Simulation summary

With DFT-r2SCAN, we obtain for D019 Ti3Ga in P63/mmc a density ρ of 5.48 g/cc, a decomposition energy ΔEd (compound minus competing phases) of 0 meV per atom and a Fermi-level density of states of 0.60 per eV per atom.
Measurements on CuGaTe2 (I-42d) find a density of 5.99 g/cm³ (chalcopyrite) and a cohesive energy of 3.239 eV per atom (heat of atomization). With r²SCAN+rVV10, we obtain for chalcopyrite CuGaTe2 in I-42d a density ρ of 6.00 g/cc, a decomposition energy ΔEd (compound minus competing phases) of -33 meV per atom and a cohesive energy Ec of 3.36 eV per atom.